With B3LYP-D4/C-PCM, we obtain for INT2 for Si–O cleavage by H₃PO₄ in the SiO₂ cluster model Si(OH)F₂-OSiH₃ in aqueous solution (6 further explicit waters, etchant at 1 mol/L, associative path; at this point: adduct) a d(Si–O) for the bond to the leaving group of 1.930 Å.

With B3LYP-D4/C-PCM, we obtain for the first intermediate in the cleavage of the Si–O bond of the SiO₂ cluster model SiF₃-OSiH₃ by HF₂⁻ in water (4 further explicit waters, etchant at 1 mol/L, associative path; at this point: adduct) a d(Si–O) for the bond to the leaving group of 1.645 Å.

Calculations on the second transition state in the aqueous cleavage of the Si-O bond of Si(CH3)2(OH)-OSi(OH)3 (a cluster model of a low-k organosilicate) by F⁻ with NH4⁺ (3 further explicit waters, etchant at 1 mol/L, its parts already together, associative path; at this point: Si-O breaks and H transfer) with B3LYP-D4/C-PCM yield a d(Si–O) for the bond to the leaving group of 2.377 Å and an unsigned wavenumber of the imaginary mode of 108 cm⁻¹.

Calculations on the third transition state in the aqueous cleavage of the Si-O bond of Si(OSiH3)3-OH (a cluster model of SiO2) by water (helped by F⁻) (3 further explicit waters, etchant at 1 mol/L, associative path; at this point: Si-O breaks) with B3LYP-D4/C-PCM yield a d(Si–O) for the bond to the leaving group of 2.237 Å and an unsigned wavenumber of the imaginary mode of 89 cm⁻¹.